r2SCAN predicts that the neutral Cᵢ defect in Ga₅PtRh₄ [P4/mmm] (40-atom supercell) has a maximum displacement of a host atom from its unrelaxed position of 0.528 angstrom.

r2SCAN predicts that the neutral Tiᵢ defect in Ti₄C₂AsSe [P-6m2] (32-atom supercell) has a maximum displacement of a host atom from its unrelaxed position of 1.821 angstrom.

r2SCAN gives a neutral H interstitial in Rb2KCoH6 [Fm-3m] (40-atom cell) a maximum displacement of a host atom from its unrelaxed position of 0.463 angstrom.

r2SCAN gives a neutral B vacancy in Ga3BN2P2 [P3m1] (32-atom cell) a maximum displacement of a host atom from its unrelaxed position of 0.212 angstrom.